r2SCAN+rVV10 with HSE06 band edges run on P6₃/mmc MoS₂(0001) grown on R3̄ CaSnO₃(0001) finished: valence band discontinuity ΔEv (positive if higher in MoS₂) = 0.278 eV, conduction band discontinuity ΔEc (positive if higher in MoS₂) = -3.08 eV
r2SCAN+rVV10 run on CuZn(110) on C-terminated tungsten carbide-type WC(0001) finished: interface separation energy = 4.09 J m-2, work of adhesion (capped at twice the metal surface energy) = 3.23 J m-2, wetting angle θ = 0 °, interfacial spacing d = 1.51 Å